Calculated properties

r2SCAN+rVV10 shifted to the HSE06 gap gives Cs5Br4Cl in I4/mmm a refractive index n (λ → ∞) of 1.61, an ε<sub>∞</sub> of 2.60, a refractive index at a wavelength of 589 nm of 1.63, a zero-frequency electronic birefringence Δn(0) of 0.000, a birefringence value (Δn) at λ = 589 nm of 0.000 and an Abbe's number of 39. r²SCAN gives Ag<sub>2</sub>Zn<sub>3</sub>Ga<sub>3</sub> in C2/m a mean Ag Bader volume of 18.7 Å³, a mean Zn Bader volume of 14.9 Å³ and a mean Ga Bader volume of 16.7 Å³. HSE predicts that Ni<sub>5</sub>Pd<sub>3</sub> in P4/mmm has a calculated VBM–CBM gap of 0.00 eV. HSE predicts that LiSrP<sub>3</sub>O<sub>9</sub> in P-1 has a calculated min. direct gap of 7.66 eV and a calculated fundamental gap including spin–orbit effects of 7.64 eV. r²SCAN predicts that Pd<sub>7</sub>SnSb<sub>2</sub>As<sub>2</sub> in I4/mmm has an As 4p electron count per atom (filled states) of 3.4 and a DOS-weighted average of E − E<sub>F</sub> over occupied As 4p states of -3.75 eV. r²SCAN predicts that shandite-type Rh<sub>3</sub>Sn<sub>2</sub>S<sub>2</sub> has a heat of formation of -0.55 eV per atom. r2SCAN+rVV10 shifted to the HSE06 gap gives C5H4O3 in P21/c a refractive index n (λ → ∞) of 1.71, an ε<sub>∞</sub> of 2.94, a refractive index at a wavelength of 589 nm of 1.75, a zero-frequency electronic birefringence Δn(0) of 0.368, a birefringence value (Δn) at λ = 589 nm of 0.405 and an Abbe's number of 27. r²SCAN gives Hf<sub>2</sub>CrIr in P4/mmm a Hf–Cr nearest-neighbor distance of 2.80 Å and a Hf–Ir nearest-neighbor distance of 2.80 Å. r2SCAN+rVV10 predicts that Cs2MnVS4 in Fddd has an effective valence band density of states (300 K) of 3.3e+20 cm^-3, a splitting between the top valence band and the next same-spin band of 0.00 eV and a separation of the valence-band edges of the two spin channels of 0.54 eV. r²SCAN predicts that TbIr2B2 in Fddd, no. 70 has an elastic tensor component C<sub>44</sub> of 43.1 GPa, an elastic tensor component C<sub>55</sub> of 103 GPa and an elastic tensor component C<sub>66</sub> of 77.2 GPa. r²SCAN gives SrAu3Sn in I4mm an ε″ (interband, 3 eV) of 7.5 and an ε″ (interband, 5 eV) of 5.4. r²SCAN predicts that ZrIrPdAl in F-43m has a Zr 4d PDOS at E<sub>F</sub> (states/eV/Zr atom) of 0.59, an Ir 5d PDOS at E<sub>F</sub> (states/eV/Ir atom) of 0.45, a Pd 4d PDOS at E<sub>F</sub> (states/eV/Pd atom) of 0.35 and an Al 3p PDOS at E<sub>F</sub> (states/eV/Al atom) of 0.38.